DFT results

monoclinic hafnium oxide in P2_1/c, Hg_Hf, net spin 1 μB at charge +1 and 0 μB at charge 0 / HISS / total mass-weighted distortion ΔQ (+1/0): 6.68 amu^½ Å / maximum ionic displacement between the +1 and 0 charge states: 0.43 angstrom